DFT results

With r²SCAN+rVV10, we obtain for the (110) surface of Ba2PoMnO6 (Fm-3m) (5.8 Å film) (remark: not the ground state) a largest spin moment on one atom of 2.391 μB.
Calculations on a 2D sheet of Cl1 Co1 F1 (P2₁/m) (2L) with DFT (LDA) yield a largest spin moment on one atom of 2.498 μB.
Calculations on an Ir atom occupying a Sb lattice site (site 1 of 2) in weberite Ca₂Sb₂O₇ (1 out of 8) with DFT-r2SCAN (remark: doubtful: differences from other cells or methods may come from unequal k-meshes, smearings or other settings) yield a largest spin moment on one atom of 0.973 μB.
With r²SCAN+D3(BJ)-ATM, we obtain for a P atom occupying a S lattice site (site 1 of 7) in ordered Hf₀.₅Zr₀.₅S₁.₇₅Se₀.₂₅ (P3m1) (1 out of 28) a largest spin moment on one atom of 0.330 μB.
With r²SCAN+rVV10, we obtain for Er1 O8 P2 Sc1 (I-4m2) a largest spin moment on one atom of 2.906 μB.
Calculations on SmRhO3 (Pnma) with PBEsol+U+SOC yield a largest spin moment on one atom of 4.875 μB and a largest orbital moment on one atom, in size of 2.673 μB.
Calculations on a 2D sheet of F2 Np1 O2 (R-3m) (3L) with LDA+U yield a largest spin moment on one atom of 1.133 μB.
Calculations on Ga1 O8 Ru1 Sr4 (Cmmm) with DFT (LDA) (remark: not the ground state) yield a largest spin moment on one atom of 1.390 μB.
With DFT-r2SCAN, we obtain for Gd1 Nb1 O4 (I4₁/amd) a largest spin moment on one atom of 6.753 μB.
Calculations on a Ru atom occupying a Zn lattice site in O4 Si1 Zn2 (I-42d) (1 out of 16) with DFT-HSE06 (remark: doubtful: two programs disagree under PBEsol) yield a largest spin moment on one atom of 1.385 μB.
With DFT-PBEsol, we obtain for a neutral Rb vacancy (site 2 of 2) in Rb3LaCl6 (R-3) (30-atom cell) a largest spin moment on one atom of 0.120 μB.
With r²SCAN+rVV10, we obtain for a neutral Zn vacancy in a sheet of PbZnTe2 (36-atom cell) a largest spin moment on one atom of 0.000 μB.
Calculations on the (001) facet of N2 V1 Zr2 (C2/m) (slab thickness = 11.0 Å) with MS-PBEl (remark: doubtful: differences from other cells or methods may come from unequal k-meshes, smearings or other settings) yield a largest spin moment on one atom of 2.008 μB.
With DFT-PBEsol, we obtain for a Se atom occupying a N lattice site in Mn3 N2 (I4/mmm) (1 out of 16) (remark: doubtful: the result may have an error that comes from the set-up or the analysis) a largest spin moment on one atom of 2.692 μB.
Calculations on Cl6 Cr1 Cs1 V1 (P312) with SCAN+rVV10 yield a largest spin moment on one atom of 3.014 μB.
With EV93, we obtain for the (11-20) facet of Cr1 Cs1 Se2 (R-3m) (slab thickness = 9.6 Å) a largest spin moment on one atom of 3.161 μB.